Simulation summary

Ni4AgW (F-43m, No. 216) by DFT (LDA) -> average volume per atom 11.6 A^3/atom
CaLaZnIn (F-43m) by WC -> computed band-gap energy 0.00 eV